crystal & space group & system & theory & remark & calculated E_LUMO − E_HOMO [eV] \\
\hline
RuLaBa2O6 & No. 2 & selenium dopant on an oxygen site (site 3 of 3), 1 in every 24 substituted & r2SCAN & not the ground state; doubtful: two programs disagree under PBEsol & 0.918 \\
Ti3Pb2SrO9 & No. 6 & neutral oxygen vacancy (site 6 of 9), periodic cell with 30 atoms & GW (G0W0 from HSE06) & - & 2.033 \\
Ta2ZrMgO8 & No. 3 & phosphorus dopant on an oxygen site (site 2 of 4), 1 in every 16 substituted & LDA & - & 0.074 \\
PtCa2O4 & No. 65 & neutral oxygen vacancy (4-fold site), periodic cell with 28 atoms & HISS & - & 2.151 \\